Simulation summary

| Compound | Symmetry | Case | Functional | Remark | Formation enthalpy [eV/atom] |
|---|---|---|---|---|---|
| tetragonal GdTi2Ir2 | I4/mmm | - | DFT (PBEsol) | - | -0.77 |
| trigonal Au2In2Bi | P-3m1 | - | DFT (PBEsol) | - | -0.12 |
| orthorhombic TiVB2 | Amm2 | (1+1) SL | RPA@r²SCAN | - | -0.84 |
| tetragonal TiMnCo4Sn2 | P4/mmm | (1+1) SL | WC | doubtful: it includes the strain energy of another functional's geometry | -0.26 |
| TiNb2Mo3 | Cmmm | - | DFT (r2SCAN) | - | -0.10 |
| orthorhombic BaPdAgBiSb | Pma2 | (2+2) SL | DFT (r2SCAN) | - | -0.69 |
| rhombohedral Ni6MnBi | R-3m | (2+2) SL | DFT (PBEsol) | - | 0.05 |
| tetragonal Mn2Co4SiGe | P4/mmm | (1+1) SL | MACE-MPA-0 (machine-learned potential) | - | -0.35 |
| hexagonal NbMoRu2Co2 | P-6m2 | (1+1) SL | MACE-MPA-0 (machine-learned potential) | - | -0.10 |
| orthorhombic Ti2Pt3 | Cmcm | - | r²SCAN-L | doubtful: it includes the strain energy of another functional's geometry | -0.92 |
| orthorhombic CrHfCN | Pmma | (2+2) SL | DFT (PBEsol) | - | -0.79 |
| Am2O2BrCl | P21/m | 2 + 2 superlattice | DFT (PBEsol) | - | -2.73 |
| monoclinic HfTiWAl2Ga | P2/m | (2+2) SL | DFT (PBEsol) | - | -0.30 |
| tetragonal Sc2Pt2Pd2ZnCd | P-4m2 | (1+1) SL | DFT (r2SCAN) | - | -0.90 |
| cubic Ti3Ag | Pm-3n | - | RPA@r²SCAN | - | 0.06 |
| monoclinic Pd6CuAuIn2 | C2 | (1+1) SL | DFT (r2SCAN) | - | -0.38 |
| YLu | P-6m2 | 1 + 1 superlattice | DFT (r2SCAN) | - | 0.01 |
| ReMoS2SeTe | P3m1 | 1 + 1 superlattice | LAK | doubtful: it includes the strain energy of another functional's geometry | -0.38 |
| trigonal CrMoP2 | P-3m1 | (1+1) SL | vdW-DF2 | doubtful: it includes the strain energy of another functional's geometry | -0.23 |
| rhombohedral AgCu | R-3m | - | PET-OMat-S (machine-learned potential) | - | 0.12 |
| monoclinic Ni6CuAu | P2/m | (1+1) SL | DFT (r2SCAN) | doubtful: it includes the strain energy of another functional's geometry | 0.11 |
| orthorhombic SnPbSb2O4ICl | Amm2 | (1+1) SL | hybrid DFT (HSE06) | - | -1.15 |
| rhombohedral Mo3W3Si2 | R-3 | (2+2) SL | DFT (r2SCAN) | - | -0.20 |
| monoclinic Sn2Ge2SeSTe2 | Pc | (2+2) SL | hybrid DFT (HSE06) | - | -0.20 |